YGa2AlN4 in I-4
functional: LDA
hole conductivity effective mass (directional harmonic mean): 1.724 m_e

TiCu₂Li₂S₄ in I4̄2m
functional: r²SCAN
hole conductivity effective mass (directional harmonic mean): 0.926 m_e

Li₂RbCsS₂ in P4mm
functional: OFR2
hole conductivity effective mass (directional harmonic mean): 1.157 m_e

GaPSSe₃ in P1
functional: vdW-DF3-opt1
hole conductivity effective mass (directional harmonic mean): 0.566 m_e

Rb₂PoI₆ in I4/m
functional: LDA
remark: doubtful
hole conductivity effective mass (directional harmonic mean): 0.738 m_e

LiClF₆ in R3̄
functional: PBEsol
remark: doubtful
hole conductivity effective mass (directional harmonic mean): 2.415 m_e

SnZn₂SiO₆ in R3
functional: r²SCAN
remark: doubtful
hole conductivity effective mass (directional harmonic mean): 2.119 m_e

SnAlAgS₄ in I4̄
functional: PBEsol
remark: doubtful
hole conductivity effective mass (directional harmonic mean): 0.471 m_e

GaSc₄N₅ in Immm
functional: OFR2
hole conductivity effective mass (directional harmonic mean): 0.412 m_e

CdPbSe₂ in R3̄m
functional: LDA
remark: doubtful: the gap is so narrow that the bands may be inverted
hole conductivity effective mass (directional harmonic mean): 0.411 m_e

TaNaCs₂TeSe₃ in Cm
functional: PBEsol
hole conductivity effective mass (directional harmonic mean): 0.964 m_e
shear modulus (VRH average): 5.88 GPa
Hill Young's modulus E_H: 15.45 GPa
maximum zone-centre vibrational frequency of the computational cell: 275.5 cm^-1
enthalpy of mixing ΔH_mix from the I4̄2m end members Cs₂NaTaSe₄ and Cs₂NaTaTe₄: -2.506 meV atom⁻¹
ν (Hill average): 0.315

Ba4PBr5 in Immm
functional: EV93
remark: doubtful
hole conductivity effective mass (directional harmonic mean): 3.130 m_e

InGdO₃ in R3̄c
functional: PBEsol+SOC
remark: doubtful
hole conductivity effective mass (directional harmonic mean): 1.356 m_e

BeCN₂ in I4̄m2
functional: WC
remark: doubtful
hole conductivity effective mass (directional harmonic mean): 0.754 m_e

Tl₂YLuTe₃S in Pm
functional: PBEsol
hole conductivity effective mass (directional harmonic mean): 0.241 m_e
shear modulus (VRH average): 21.64 GPa
Hill Young's modulus E_H: 53.65 GPa
ν (Hill average): 0.239
longitudinal wave velocity of the polycrystalline aggregate: 2.930 km s⁻¹

SOCl₂ in P2₁/m
functional: rVV10
hole conductivity effective mass (directional harmonic mean): 3.563 m_e
shear modulus (VRH average): 5.97 GPa
Hill Young's modulus E_H: 15.10 GPa
ν (Hill average): 0.264